Simulation summary

Hf₃Os₂RhP₃ [Amm2, orthorhombic]
functional: DFT (r2SCAN)
ρ: 13.66 g/cc
formation energy ΔE_cp relative to the most competing phases: 35 meV atom⁻¹
cohesive energy: 6.71 eV/atom
N(E_F): 0.31 per eV per atom

MnO(OH) [Cm, monoclinic]
functional: r2SCAN+U
ρ: 3.92 g/cc
formation energy ΔE_cp relative to the most competing phases: 30 meV atom⁻¹
measured: MnO(OH) (monoclinic, P21/c): density 4.3 g/cm³ (298 K)

CsPbF₃ [P2₁3, cubic]
functional: DFT (r2SCAN)
ρ: 5.67 g/cc
cohesive energy: 3.89 eV/atom
measured: CsPbF3 (Pm-3m): density 6 g/cm³

BaBi₂F₈ [P1, triclinic]
functional: DFT-PBE
ρ: 6.68 g/cc
formation energy ΔE_cp relative to the most competing phases: 26 meV atom⁻¹
cohesive energy: 4.29 eV/atom